When CdZnTe2 [P3m1] (+1.5% uniaxial strain along [11-20], other dimensions held) is calculated with PBE0@PBE, the theoretical energy band gap is 2.20 eV.

When K2NiF4-type Sr2ZrO4 is calculated with HSE06@PBE, the theoretical energy band gap is 5.13 eV.

When Mn2PdPtNi4 [Pmm2] is calculated with PBEsol, the theoretical energy band gap is 0.00 eV.

We ran LDA on CdHgSSe [R3m] (+2.4% uniaxial strain along [0001], other dimensions held) and found that its theoretical energy band gap is 0.00 eV.

When LiZrPt2 [Fm-3m] (at 2 GPa) is calculated with PBEsol, the theoretical energy band gap is 0.00 eV.

We ran PBE on spinel CoNi2S4 [Fd-3m] (at 4 GPa) and found that its theoretical energy band gap is 0.00 eV. In the lab, CoNi2S4 (spinel, Fd-3m) at ambient pressure shows a band gap of 0 eV (metallic, no gap).

When cubic barium metatitanate [Pm-3m] is calculated with LDA+U, the theoretical energy band gap is 2.04 eV. Experimentally, it has a band gap of 3.41 eV (thermal gap from high-temperature equilibrium conductivity (above 600 C), conductivity minimum vs PO2).

When c-diindium trioxide is calculated with r2SCAN, the theoretical energy band gap is 1.43 eV. Measurements on it find a band gap of 2.7 eV (bixbyite, indirect, from optical absorption, approximate).